r2SCAN+D3(BJ) run on V2Hf3S10 in No. 12, 2D slab, 2 layers finished: magnetization M = 0.1 μ_B/atom
r2SCAN run on Co2YP2 in No. 129, (100)-oriented surface, 7.7 Å film finished: magnetization M = 0.0 μ_B/atom
PBEsol run on Tl2ReCl2Br4 in C2/m, (110) surface, 5.7 Å film (remark: not the ground state) finished: magnetization M = 0.3 μ_B/atom
PBEsol run on AlMn2Si, film, in (100) orientation,, about 8 Å thick (on the ordered crystal's own axes) finished: magnetization M = 1.2 μ_B/atom
LDA run on MoGeO4 in No. 109, (110)-oriented surface, 6.8 Å film finished: magnetization M = 0.0 μ_B/atom
MS-B86bl run on Ni5Co in No. 123 finished: magnetization M = 0.9 μ_B/atom
r2SCAN run on LiVF4 in Cmmm, (100) surface, 9.6 Å film finished: magnetization M = 0.3 μ_B/atom
BEEF-vdW run on Sc2IrCo in Fm-3m finished: magnetization M = 0.1 μ_B/atom
HSE06 run on Ga4CoRh3 in No. 123, (110)-oriented surface, 8.4 Å film finished: magnetization M = 0.1 μ_B/atom
PBEsol run on MnBaP2S8 in No. 147, (11-20)-oriented surface, 8.7 Å film (remark: doubtful) finished: magnetization M = 0.2 μ_B/atom
HSE06 run on Cs2Fe2IBr5 in Cm finished: magnetization M = 0.8 μ_B/atom
HSE06 run on CoAg3Cu2 in C2/m, (100) surface, 12.3 Å film finished: magnetization M = 0.3 μ_B/atom
HISS run on NiPdCo3Fe5 in No. 99 finished: magnetization M = 2.3 μ_B/atom
LDA run on MoGe2O6 in No. 15, (001)-oriented surface, 10.6 Å film (remark: doubtful: the run may have ended in a false, metastable or unconverged electronic or spin state) finished: magnetization M = 0.0 μ_B/atom
HSE06 run on CrSeBr in P3m1, sheet, 2 layers finished: magnetization M = 1.0 μ_B/atom
r2SCAN run on CuSrO6I in No. 149, (11-20)-oriented surface, 10.3 Å film finished: magnetization M = 0.1 μ_B/atom
HSE06 run on FeYGe2 in No. 166, (11-20)-oriented surface, 6.0 Å film (remark: not the ground state) finished: magnetization M = 0.6 μ_B/atom
HSE06 run on Li3SbNi2O6 in No. 12, (010)-oriented surface, 8.9 Å film finished: magnetization M = 0.3 μ_B/atom
MVS run on V2CuO6 in No. 2 finished: magnetization M = 0.1 μ_B/atom
rVV10 run on Mn2MgCl6 in No. 12, 2D slab, 2 layers (remark: not the ground state) finished: magnetization M = 1.1 μ_B/atom
r2SCAN run on CrBaS3 in No. 194, (10-10)-oriented surface, 5.7 Å film finished: magnetization M = 0.4 μ_B/atom
r2SCAN run on γ′-AlNi3, (311)-oriented surface, 6.4 Å film finished: magnetization M = 0.2 μ_B/atom
PBEsol run on IrLu6O12 in No. 148 finished: magnetization M = 0.2 μ_B/atom
SCAN+rVV10 run on MnSe in P63mc, (10-10) surface, 14.3 Å film (remark: not the ground state) finished: magnetization M = 2.5 μ_B/atom